{"compound": "bare monoclinic HfO2(001)", "system": "ordered monolayer of the sulfonic acid C8H18O3S (R-SO3H → RSO3* + H*, R = octyl, H* on a surface anion), 3.79 molecules per nm², 1 per cell", "method": "rev-vdW-DF2", "number of gauche torsions along the tails, Ng [per cell]": 0, "number of adsorbate–surface bonds averaged over the molecules [per molecule]": 3, "average O–Hf bond length (molecule–surface) [Å]": 2.36}